DFT results

[r²SCAN] amorphous-phase InGaZnO₄, O atom (bonded to 2 In and 1 Ga; 2.59 Å from the defect) at interstitial H (charge -1; as a hydroxyl; nearest metals Zn at 2.4 Å, Ga at 2.6 Å, In at 2.6 Å, In at 2.9 Å and Zn at 3.2 Å) (remark: not checked against measurements; a learned potential made the glass; it may ionize in a larger cell; metals trap two of the electrons, and in HSE06 such forms are almost never as stable as charge +1; includes a lasting rearrangement of the glass; without the cell's charged background, about 0.2 eV higher per unit of positive charge; with the core hole its sign may differ): initial-state O 1s binding-energy shift (relative to its element's mean in the defect-free film) = -0.42 eV, initial-state O 1s binding-energy shift (relative to the same atom without the defect) = -0.08 eV